First-principles data

formula & space group & system & method & remark & result \\
\hline
amorphous multicomponent oxide with In, Ga and Zn cations in a mole ratio of 5:1:6 & - & O atom (bonded to 1 In and 3 Zn; 3.27 Å from the defect) at an O vacancy (charge +2; the missing O was bonded to 1 In and 3 Zn; nearest metals Zn at 2.2 Å, In at 2.3 Å, Zn at 2.3 Å, Zn at 2.9 Å and Zn at 3.7 Å) & LAK on r²SCAN geometries & such values missed their lab check; a learned potential made the glass; includes a lasting rearrangement of the glass & ¹⁷O quadrupole coupling constant (C_Q) -2.20 MHz \\
Nb$_{4}$N$_{3}$ & I4/mmm & indium substituting for nitrogen (In$_{\mathrm{N}}$), the lowest of the inequivalent sites & PBEsol on r²SCAN geometries & not checked against measurements & dissolution energy of In with bulk In and N$_{2}$ as reference states 10.12 eV \\